DFT results

Q: What does r2SCAN+rVV10 give for Zn3O2Te (I4/mmm)?
A: The calculated E_gap is 0.24 eV.

Q: What does r2SCAN give for Ca2Y3Co5C5 (P42)?
A: The calculated E_gap is 0.00 eV.

Q: What does HSE06 give for MnFeXeF8 (P2/m)?
A: The calculated E_gap is 0.00 eV.

Q: What does r2SCAN+U give for Gd2Ni2O5 (Pmc2_1)?
A: The calculated E_gap is 1.96 eV.

Task: estimate the r2SCAN+rVV10 result for Rb2BeC17 (P-62m).
Answer: calculated E_gap 0.50 eV

Q: What does r2SCAN+rVV10 give for Ni2MoSe5 (C2/m)?
A: The calculated E_gap is 0.00 eV.

Task: estimate the r2SCAN result for HfGe2N4 (C2/m).
Answer: calculated E_gap 2.03 eV

Task: estimate the r2SCAN result for inverse spinel MgGa2O4 (Imma).
Answer: calculated E_gap 3.44 eV

Q: What does r2SCAN+rVV10 give for Cu2HgO4 (I4_1/a) (ISPIN = 1)?
A: The calculated E_gap is 0.44 eV.

Q: What does HSE06 give for SrPb(SeO4)2 (I-4)?
A: The calculated E_gap is 5.00 eV.

Task: estimate the HSE06+D3 result for CmPS3 (P-1).
Answer: calculated E_gap 2.88 eV

Task: estimate the r2SCAN+rVV10 result for TiMoO4F2 (Pm).
Answer: calculated E_gap 2.59 eV